Simulation summary

crystal & case & method & remark & result \\
\hline
hydroxylated m-HfO$_{2}$($\bar{1}$11) (2.3 terminal OH nm⁻², 2.3 bridging OH nm⁻²) & reaction O-H* + SiPh(OMe)3 → O-SiPh(OMe)2* + MeOH (first ligand exchange), 1.31 nm² simulation cell & HSE06-D3(BJ)//r2SCAN+rVV10 & not checked against measurements & adsorption energy before reaction (negative if bound) -2.46 eV; reaction energy (from the separated reactants to the separated products) -2.27 eV; reaction energy (from the separated reactants to the adsorbed products, before desorption) -3.42 eV; desorption energy of the gaseous product 1.15 eV \\
AlTi$_{4}$N$_{3}$ MAX phase & DFT-r2SCAN optimised crystal structure & LAK + Boltzmann transport with a constant relaxation time & the same calculation in r2SCAN missed its lab check on Hall coefficients for a constant mean free path; a component's sign depends on the scattering that is assumed & ordinary weak-field Hall coefficient at 295 K (negative if electron-like) (field along a) -21.0 ×10⁻¹⁰ m³/C; ordinary weak-field Hall coefficient at 295 K (negative if electron-like) (field along c) -30.0 ×10⁻¹⁰ m³/C; ordinary weak-field Hall coefficient at 295 K (negative if electron-like) (averaged over directions) -24.0 ×10⁻¹⁰ m³/C \\